We ran r2SCAN+rVV10 on Pb<sub>4</sub>SeS<sub>3</sub> [#166] and found that its 6s orbital population per Pb atom (occupied states) is 1.9, its mean energy of the filled lead 6s states measured from the valence band edge is -7.49 eV, its 6p orbital population per Pb atom (occupied states) is 1.5, its 4p orbital population per Se atom (occupied states) is 4.6, its mean energy of the filled selenium 4p states measured from the valence band edge is -2.51 eV and its 3p orbital population per S atom (occupied states) is 4.7.

When Mn<sub>2</sub>Te<sub>2</sub>Se [#166] is calculated with r2SCAN+rVV10, the 3d orbital population per Mn atom (occupied states) is 5.4, the Mn 3d-band center vs. E<sub>F</sub> (occupied states) is -3.63 eV, the 5s orbital population per Te atom (occupied states) is 1.9, the Te 5s-band center vs. E<sub>F</sub> (occupied states) is -11.24 eV, the 5p orbital population per Te atom (occupied states) is 4.5 and the Te 5p-band center vs. E<sub>F</sub> (occupied states) is -2.72 eV.

We ran DFT-r2SCAN on PdPt<sub>4</sub>Zn [#2] and found that its 4d orbital population per Pd atom (occupied states) is 9.3, its Pd 4d-band center vs. E<sub>F</sub> (occupied states) is -2.78 eV, its 5d orbital population per Pt atom (occupied states) is 9.0, its Pt 5d-band center vs. E<sub>F</sub> (occupied states) is -3.23 eV, its 3d orbital population per Zn atom (occupied states) is 10 and its Zn 3d-band center vs. E<sub>F</sub> (occupied states) is -7.27 eV.

When RbBaPO4 [Pnma] is calculated with DFT-r2SCAN, the 2p orbital population per O atom (occupied states) is 5.2 and the mean energy of the filled oxygen 2p states measured from the valence band edge is -2.06 eV.

We ran r2SCAN+rVV10 on C<sub>14</sub>H<sub>16</sub>F<sub>3</sub>NO<sub>2</sub> [#2] and found that its 2p orbital population per C atom (occupied states) is 2.7, its mean energy of the filled carbon 2p states measured from the valence band edge is -4.58 eV, its 1s orbital population per H atom (occupied states) is 0.7, its mean energy of the filled hydrogen 1s states measured from the valence band edge is -5.27 eV, its 2p orbital population per O atom (occupied states) is 4.7 and its mean energy of the filled oxygen 2p states measured from the valence band edge is -2.65 eV.

We ran r2SCAN+rVV10 on La<sub>3</sub>NiBi [#62] and found that its 5d orbital population per La atom (occupied states) is 2.2, its La 5d-band center vs. E<sub>F</sub> (occupied states) is -1.81 eV, its 4f orbital population per La atom (occupied states) is 0.2, its La 4f-band center vs. E<sub>F</sub> (occupied states) is -1.71 eV, its 3d orbital population per Ni atom (occupied states) is 8.7 and its Ni 3d-band center vs. E<sub>F</sub> (occupied states) is -2.45 eV.

When Ce3PbSn6 [Cmmm] is calculated with DFT-r2SCAN, the 6p orbital population per Pb atom (occupied states) is 2.3, the Pb 6p-band center vs. E<sub>F</sub> (occupied states) is -2.82 eV, the 5s orbital population per Sn atom (occupied states) is 1.4, the Sn 5s-band center vs. E<sub>F</sub> (occupied states) is -7.04 eV, the 5p orbital population per Sn atom (occupied states) is 2.5 and the Sn 5p-band center vs. E<sub>F</sub> (occupied states) is -2.34 eV.

We ran r2SCAN+rVV10 on C<sub>32</sub>H<sub>28</sub>CaO<sub>14</sub>PbS<sub>4</sub> [#12] and found that its 6s orbital population per Pb atom (occupied states) is 2.0, its mean energy of the filled lead 6s states measured from the valence band edge is -5.21 eV, its 6p orbital population per Pb atom (occupied states) is 1.0, its mean energy of the filled lead 6p states measured from the valence band edge is -2.90 eV, its 1s orbital population per H atom (occupied states) is 0.7 and its mean energy of the filled hydrogen 1s states measured from the valence band edge is -5.87 eV.

When C<sub>20</sub>H<sub>13</sub>IO<sub>2</sub>S [#2] is calculated with r2SCAN+rVV10, the 2p orbital population per C atom (occupied states) is 2.8, the mean energy of the filled carbon 2p states measured from the valence band edge is -4.73 eV, the 1s orbital population per H atom (occupied states) is 0.7, the mean energy of the filled hydrogen 1s states measured from the valence band edge is -5.82 eV, the 2p orbital population per O atom (occupied states) is 4.4 and the mean energy of the filled oxygen 2p states measured from the valence band edge is -4.03 eV.

We ran DFT-r2SCAN on CaSc2Cu9 [R-3m] and found that its 3d orbital population per Sc atom (occupied states) is 1.9, its Sc 3d-band center vs. E<sub>F</sub> (occupied states) is -2.09 eV, its 3d orbital population per Cu atom (occupied states) is 9.8 and its Cu 3d-band center vs. E<sub>F</sub> (occupied states) is -3.23 eV.

We ran DFT-r2SCAN on Cs<sub>3</sub>Bi<sub>2</sub>F<sub>9</sub> [#150] and found that its 5p orbital population per Cs atom (occupied states) is 6.0, its mean energy of the filled cesium 5p states measured from the valence band edge is -6.48 eV, its 6s orbital population per Bi atom (occupied states) is 1.8, its mean energy of the filled bismuth 6s states measured from the valence band edge is -7.54 eV, its 6p orbital population per Bi atom (occupied states) is 1.0 and its mean energy of the filled bismuth 6p states measured from the valence band edge is -4.16 eV.

When SrThP2S8 [P42/mbc] is calculated with r2SCAN+rVV10, the 6d orbital population per Th atom (occupied states) is 2.2, the 5f orbital population per Th atom (occupied states) is 0.6, the mean energy of the filled thorium 5f states measured from the valence band edge is -1.44 eV, the 3p orbital population per P atom (occupied states) is 2.8, the 3p orbital population per S atom (occupied states) is 4.6 and the mean energy of the filled sulfur 3p states measured from the valence band edge is -2.09 eV.